DFT results

InTe-II, neutral vacant Te site, 32-atom cell, In-rich / r2SCAN / formation energy: 0.74 eV
HfNbS₄ [No. 164], neutral vacant S site (next to 3 Nb), 24-atom cell, from the pure elements / r2SCAN (remark: doubtful: it includes the strain energy of another functional's geometry) / formation energy: 2.31 eV
TiSiC₂ [No. 156], neutral antisite C on the Si sublattice (site 2 of 2), 32-atom cell, from the pure elements / vdW-DF-cx (remark: doubtful: it includes the strain energy of another functional's geometry) / formation energy: 4.30 eV
HfSn₂GeO₈ [No. 6], neutral vacant Sn site (site 2 of 2), 24-atom cell, from the pure elements / MACE-MPA-0+D3(BJ) (machine-learned potential) / formation energy: 10.66 eV
MgRuSn₄ [No. 140], neutral vacant Mg site, 24-atom cell, from the pure elements / PBE (remark: doubtful) / formation energy: 0.70 eV
As₂Te₃, neutral antisite Te on the As sublattice in a sheet, 30-atom cell, Te-rich / PBEsol (remark: doubtful: it relaxed to a cell whose proportions differ from the given one's by over 8%) / formation energy: 0.82 eV
InAlNSb [No. 160], neutral antisite Al on the Sb sublattice, 28-atom cell, from the pure elements / PET-MAD-S 1.6 (machine-learned potential) / formation energy: 1.02 eV
GeSi₅N₈ [No. 6], neutral interstitial Ge, 28-atom cell, from the pure elements / revTPSS (remark: doubtful: it includes the strain energy of another functional's geometry) / formation energy: 5.23 eV
Hf₅ZrN₆ [No. 10], neutral vacant Hf site (site 3 of 3), 24-atom cell, from the pure elements / MACE-MPA-0 (machine-learned potential) / formation energy: 2.24 eV
rhombohedral graphite (C), neutral monovacancy, under -0.75% of biaxial strain in the (0001) plane, 32-atom cell, from the pure elements / vdW-DF-cx (remark: doubtful: it includes the strain energy of another functional's geometry) / formation energy: 7.85 eV; vs measured: C (graphite, P63/mmc): vacancy formation energy 7 eV
In₇Te₁₀ [No. 155], neutral vacant Te site (site 5 of 5), 34-atom cell, In-rich / PET-OMat-S (machine-learned potential) / formation energy: 1.35 eV
Ni3S4 [Fd-3m], neutral S vacancy, 28-atom cell, Ni-rich / PET-OMat-S (machine-learned potential) / formation energy: 0.73 eV
InAlN₂ [No. 156], neutral vacant Al site (site 2 of 2), 32-atom cell, from the pure elements / PBE (remark: doubtful: it includes the strain energy of another functional's geometry) / formation energy: 8.41 eV
rock-salt SnSe [Fm-3m], neutral O interstitial, 32-atom cell, from the pure elements / PBE (remark: doubtful: it includes the strain energy of another functional's geometry) / formation energy: -0.44 eV
Ca₆HfO₈ [No. 225], neutral interstitial O, 30-atom cell, from the pure elements / r2SCAN (remark: doubtful: it includes the strain energy of another functional's geometry) / formation energy: 1.03 eV
InGa₇As₈ [No. 1], neutral vacant Ga site (site 7 of 7), 32-atom cell, from the pure elements / PBEsol+D3 (remark: doubtful: it includes the strain energy of another functional's geometry) / formation energy: 2.89 eV
ZrW₂ [No. 227], neutral antisite Zr on the W sublattice, 24-atom cell, W-rich / r2SCAN / formation energy: 1.59 eV
Ga₃P₂Sb [No. 119], neutral antisite Ga on the P sublattice, 30-atom cell, from the pure elements / PBEsol / formation energy: 1.81 eV
Ga₂AlAs₃ [No. 156], neutral vacant Ga site (site 1 of 2), 24-atom cell, from the pure elements / revPBE (remark: doubtful: it includes the strain energy of another functional's geometry) / formation energy: 2.88 eV
Mg₃NF₃ [No. 221], neutral vacant N site, 28-atom cell, from the pure elements / PBE+D3(BJ) (remark: doubtful: it includes the strain energy of another functional's geometry) / formation energy: 6.19 eV
Si₃C [No. 115], neutral interstitial Si, 32-atom cell, Si-rich / PET-OMat-S (machine-learned potential) / formation energy: 1.99 eV
Ge₂As₂Te₅ [No. 164], neutral vacant Te site (next to 3 As), 36-atom cell, from the pure elements / rVV10 / formation energy: 1.62 eV
Sr₄Pt₃AuAs₄ [No. 25], neutral vacant Pt site (site 2 of 3), 24-atom cell, from the pure elements / PET-MAD-S 1.6 (machine-learned potential) / formation energy: 1.01 eV
ScInGa₂O₆ [No. 146], neutral interstitial Sc, 40-atom cell, from the pure elements / SevenNet-0 (machine-learned potential) / formation energy: 0.12 eV